Simulation summary

orthorhombic TiMo (space group Cmmm, #65), (001) in-plane biaxial strain of +1%
functional: DFT (PBE)
unit cell dimension a: 3.210 Å
cell length b: 4.714 Å
length of lattice vector c: 4.256 Å
calculated density: 7.418 g/cm3
average nearest-neighbor distance ⟨d<sub>NN</sub>⟩: 2.665 Å
shortest Ti–neighbor distance in the first coordination shell: 2.665 Å

tetragonal ordered Li<sub>0.8</sub>Na<sub>0.2</sub>F (space group I4/mmm, #139), shear strain of +1.12% between the [001] and [100] directions
functional: PBE+D4
remark: doubtful
m<sub>h</sub>* (harmonic average over directions): 2.342 m0